Task: estimate the rev-vdW-DF2 result for the band of the symmetric Hf-O stretch of OH bonded to two Hf (one mode per cell) at the reacting site after the step O-H* + MoOCl4 → O-MoOCl3* + HCl on OH-covered monoclinic HfO2(-111) (2.3 terminal OH nm⁻², 2.3 bridging OH nm⁻²) (1.3 nm² cell) (remark: other bonds also changed, which the equation doesn't show; the product may have lower forms).
Answer: d_avg of the bonds involved in the stretching mode 2.126 angstrom

Task: estimate the rev-vdW-DF2 result for the band of the O-H stretch of weakly hydrogen-bonded OH bonded to Si (one mode per cell) at the reacting site before the step O-H* + O-MoCl4* → (O)2MoCl3* + HCl (earlier: MoCl5 binds at O-H and loses Cl as HCl) on a-SiO2 surface at a coverage of 4.1 OH/nm² (1.5 nm² cell) (remark: one small patch, and a learned potential made the glass).
Answer: d_avg of the bonds involved in the stretching mode 0.975 angstrom

Task: estimate the r²SCAN+rVV10 result for the band of the symmetric N-C stretch of CH3 bonded to N (one mode per cell) at the reacting site after the step N-Hf(NH2)(NMe2)2* + NH3 → N-Hf(NH2)2(NMe2)* + HNMe2 (earlier: Hf(NMe2)4 binds at N-H and loses NMe2 as HNMe2, then NH3 replaces the grafted group's NMe2 with NH2, releasing HNMe2) on β-Si3N4(0001) with 6.0 NH2 and 6.0 NH per nm² (1.5 nm² cell) (remark: the product may have lower forms).
Answer: d_avg of the bonds involved in the stretching mode 1.448 angstrom, bond-parallel Cartesian force constant k∥ between the two bonded atoms 20.2 eV/Å² and participation of the named motion in the band 70 %

Q: What does rev-vdW-DF2 give for the band of the symmetric Ru-C stretch of CH bonded to two C and Ru (one mode per cell) at the reacting site after the step RuCp2 → C10H9Ru* + H* (RuCp2 dissociates at a C-H bond of a ring) on Ru(0001), with a quarter layer of O in hcp hollows (2×2) (1.0 nm² cell) (remark: the product may have lower forms)?
A: The d_avg of the bonds involved in the stretching mode is 2.193 angstrom.